{"formula": "C7H6ClNO", "sg": "P21/c", "xc": "r2SCAN+rVV10", "average QTAIM charge of C [e]": 0.10, "average QTAIM charge of H [e]": 0.17, "average QTAIM charge of O [e]": -0.77, "average QTAIM charge of N [e]": -0.67, "average QTAIM charge of Cl [e]": -0.26}
{"formula": "CaNiCuGe2", "sg": "I-4m2", "xc": "r²SCAN", "width of the hyperbolic region [eV]": 0.00, "average interband contribution to Im(ε) in the 800–2500 nm range": 17}
{"formula": "Ca4Cu2Ag5", "sg": "P2/m, No. 10", "xc": "r²SCAN", "stiffness matrix element C11 [GPa]": 78.6, "stiffness matrix element C12 [GPa]": 39.5, "stiffness matrix element C13 [GPa]": 37.1, "stiffness matrix element C22 [GPa]": 62.2, "stiffness matrix element C23 [GPa]": 38.6, "stiffness matrix element C33 [GPa]": 88.3}
{"formula": "La2MgIr2", "sg": "P4/mbm, No. 127", "xc": "r²SCAN", "worst-axis ρ0λ [×10⁻¹⁶ Ω m²]": 107}
{"formula": "Ba3ZnSb2O9", "sg": "P-3m1, No. 164", "case": "121Sb Mössbauer spectrum", "xc": "r²SCAN", "Sb Mössbauer isomer shift with respect to InSb [mm/s]": 7.60, "eQV_zz(Sb) [mm/s]": -2.26, "principal EFG component Vzz at the Sb site [×10²¹ V/m²]": 5.15, "EFG asymmetry parameter η at the Sb site": 0.00}
{"formula": "Ca2ZnPtO6", "sg": "P21/c", "xc": "HSE06", "computed Eg (direct) [eV]": 0.50}
{"formula": "BaMnTeO6", "sg": "P312, No. 149", "xc": "r2SCAN+U", "E_hull [meV per atom]": 0.0, "density [g/cm³]": 5.23, "energy of formation including the spin-orbit interaction [eV/atom]": -2.038}
{"formula": "Sr3RuN3", "sg": "P6_3/m, No. 176", "xc": "r²SCAN", "principal EFG component Vzz at the Sr site [×10²¹ V/m²]": 6.47, "EFG asymmetry parameter η at the Sr site": 0.16, "magnitude of CQ(Sr) [MHz]": 47.7, "highest ν_NQR(Sr) [MHz]": 7.94, "principal EFG component Vzz at the Ru site [×10²¹ V/m²]": 3.72, "EFG asymmetry parameter η at the Ru site": 0.00}
{"formula": "Cu6AlSi", "sg": "Pmm2, No. 25", "xc": "r²SCAN", "unscreened free-carrier plasma energy ħω_p [eV]": 7.28, "minimum unscreened ħω_p over polarizations [eV]": 6.55, "lowest-energy plasmon [eV]": 17.35, "plasmonic figure of merit −ε′/ε″ at 633 nm": 1.8, "solar absorptance of an opaque sample [%]": 27, "luminous transmittance of a 10 nm thick film [%]": 52}
{"formula": "Ca2RuN3", "sg": "Cmce, No. 64", "xc": "r²SCAN", "nearest-neighbour bond length d(Ru–N) [Å]": 1.86, "nearest-neighbour bond length d(Ca–N) [Å]": 2.33}
{"formula": "CaBi15Ti12O48", "sg": "P1, No. 1", "xc": "r²SCAN", "V/N [Å^3/atom]": 12.8}
{"formula": "Y2Ni3RuGa4", "sg": "P-4m2, No. 115", "xc": "r²SCAN", "ΔEf [eV/atom]": -0.59}